Calculated properties

When wurtzite GaN with Li on 12.5% of the cation sites and P on 12.5% of the cation sites (stress-free, one quasi-random Ga36Li6P6N48 cell) is calculated with r²SCAN (remark: not checked against measurements), the lattice constant a is 3.159 Å and the lattice constant c is 5.164 Å.